Simulation summary

- clean Rh(111), surface Rh atom (bonded to 9 Rh, and to Ga of the adsorbate; level with the adsorbate-free surface's top heavy atom; one of 2 alike) beside reacted GaCl3 (split into ClGa (on Rh) and 2 × Cl (on Rh)), coverage 1.01 per nm²: r²SCAN+rVV10 (remark: other products may be lower) d_min(Rh–Rh) 2.62 angstrom, largest bonded Rh–Rh distance 2.77 angstrom, Rh–Ga(ads) bond length 2.42 angstrom